DFT results

formula  symmetry  case  method  result  experiment
LaCu$_{2}$Si$_{2}$  I4/mmm  ε_[110] = +1.5%, uniaxial  PET-OMAD-S (machine-learned potential)  strain energy 1.537 meV per atom; σ (uniaxial, tension positive) 1.986 GPa  -
bcc elemental lithium  -  -  GGA-PBE  a-axis length 3.430 Å; ρ$_{calc}$ 0.571 g/cm^3; mean NN distance 2.970 Å  a = 3.509 Å (bcc, 293 K), density = 0.53 g/cm³